First-principles data

Task: estimate the r2SCAN + a Boltzmann size-effect model result for CrB-type HfAl in Cmcm ((010) top surface, current along [100], single crystal with fully diffuse surfaces) (remark: not checked against measurements; its bulk resistivity comes from a calculation that missed its lab check).
Answer: film resistivity ρ at t = 5 nm, T = 295 K 18.2 μΩ-cm, film resistivity ρ at t = 10 nm, T = 295 K 16.1 μΩ-cm and film resistivity ρ at t = 20 nm, T = 295 K 15.1 μΩ-cm

Task: estimate the r2SCAN+rVV10 result for wurtzite AlN with 4.17% Fe on the cation sublattice (fully relaxed, single Al46Fe2N48 SQS) (remark: this method missed its lab check).
Answer: basal-plane high-frequency permittivity ε_∞,11, 3 ∥ c 4.38 and ε∞ (E ∥ c) 4.59

Q: What does RPBE on r2SCAN geometries give for Pd on Al's site in TiAl3 in I4/mmm (the lowest of the inequivalent sites, rich limits set by the pure elements or spontaneous vacancies, ignoring other compounds) (remark: not checked against measurements)?
A: The solution energy of Pd under Ti-rich conditions, relative to bulk Pd is -0.75 eV and the solution energy of Pd under Al-rich conditions, relative to bulk Pd is -0.23 eV.

Task: estimate the transition-state theory on ωB97M-V//r2SCAN+rVV10 result for the reaction Ru(tmm)(CO)3 → Ru(tmm)(CO)2* + CO (Ru(tmm)(CO)3 = tricarbonyl(trimethylenemethane)ruthenium) at a full inhibitor layer of methanesulfonic acid (bound by MeSO3H + OH* → CH3SO3* + H2O; 3.4 per nm²), less one molecule per cell, on non-crystalline SiO2 with 4.1 surface OH groups per square nanometer (1.45 nm² surface unit cell, gas-phase pressure of 10 Pa) (remark: not checked against measurements; a product has no bond to the surface, and might desorb; one patch of a glass that a learned potential made; the slab has a lower form; with estimated vibrations).
Answer: common logarithm of the net per-site reaction rate in s⁻¹ at 150 °C, competition from other reactions ignored -12.2, common logarithm of the net per-site reaction rate in s⁻¹ at 250 °C, competition from other reactions ignored -10.2 and common logarithm of the net per-site reaction rate in s⁻¹ at 350 °C, competition from other reactions ignored -8.9

Task: estimate the ωB97M-V//ωB97X-D3(BJ) result for the gas-phase dissociation Si(iBu)F2⁺ → Si(iBu)F⁺ + F (remark: not checked against measurements).
Answer: ΔE_diss(0 K) 6.34 eV

Q: What does r²SCAN give for bcc W symmetric tilt Σ9 (114)/[1-10] GB with O solute (areal solute density 1/0.85 nm⁻²) (remark: this method missed its lab check)?
A: The min E_seg vs. interstitial solute in bulk W (E_seg < 0: segregation favored) is -3.14 eV.

Task: estimate the LC-ωPBE-D3(BJ)/SMD//B3LYP-D4 result for the aqueous cleavage of the Si-Ge bond of Si(OSiH3)2(GeH3)-GeH3 (a cluster model of SiGe under its native oxide) by F⁻ (with 3 extra explicit water molecules and 1 M etchant, via an associative route) (remark: this method missed its lab check; the change with temperature is unreliable; rough, as its top isn't a saddle; ωB97M-V's barriers for Ge and SiGe are far above those from measured etch rates).
Answer: log10 k (Eyring, per bond, k in s⁻¹, 80 °C, 1 M etchant) 1.3

Q: What does RPBE//rev-vdW-DF2 give for the step in which adsorbed CH3N(CH2)CH2C(CH2)O and adsorbed O react to give adsorbed CH2N(CH2)CH2C(CH2)O and adsorbed OH on Cu(111)?
A: The activation barrier from reactants adsorbed at infinite separation is 0.42 eV.